Computed values

Na4 O12 Os1 Ti3 [Pc]; PBEsol; magnetic moment per atom 0.00 μB/atom
thallium(I) arsenate [Imm2]; a calculation of effective masses (r2SCAN on HSE06's structure, without spin-orbit coupling); avg. m_h* 2.39 m_e; electron density-of-states effective mass 1.04 m_e; lightest principal electron mass 0.39 m_e; heaviest principal electron mass 0.45 m_e; energy separation to the next conduction band at the CBM 1.77 eV; hole density-of-states effective mass 6.30 m_e
Be1 Ge1 O4 Pb1 [I4̄]; DD-r2SCANH with spin-orbit coupling; calculated electronic band gap 5.07 eV
bismuth oxysulfide [Pnnm]; r2SCAN+rVV10; highest hole effective mass in any crystal direction 21.49 m_e; vertical energy spacing from the valence band edge to the next band below 0.04 eV; minimum energy separation to the next conduction band for states near the CBM 0.62 eV; minimum energy spacing between the highest and second-highest valence bands near the band edge 0.00 eV
Cu3 K3 P2 [R3̄m], temperature: 600, doping: 19; r2SCAN; calculated E_g of the input bands (negative values indicate overlap) 1.41 eV
Ba1 O1 Si1 Sr2 [Imma]; r2SCAN; E_f -1.43 eV/atom
Li1 O8 Tb1 W2 [P1]; r2SCAN; density 7.43 g/cm³
BaAuH [P4/nmm]; r2SCAN+rVV10; magnetic moment per atom 0.00 μB/atom
As1 Ir1 La1 [I4₁md]; r2SCAN; average volume per atom 22.1 Å^3/atom
Ac1 Cs2 La1 O4 [P3̄m1]; r2SCAN; total (electronic + ionic) dielectric constant 20.0
Lu1 Pt2 Si1 [P6₃/mmc]; PBEsol; magnetic moment per atom 0.00 μB/atom
K1 Mo1 O6 V1 [Cm]; HSE06; calculated electronic band gap 4.27 eV
Zr3Zn [I4/mmm]; r2SCAN; magnetic moment per atom 0.00 μB/atom
NbPO5 [P1], no spin; r2SCAN; density 3.39 g/cm³; cohesive energy 6.09 eV/atom
Ca5Ti2As6 [Pbam], start: r²SCAN; GW (G₀W₀@r2SCAN); calculated electronic band gap 1.63 eV
Cs1 Na1 O4 P1 Rb1 [P2₁/m], temperature: 300; Boltzmann equation in r2SCAN; lattice thermal conductivity (κ_xx + κ_yy + κ_zz)/3 at 300 K in r2SCAN 0.90 W/m-K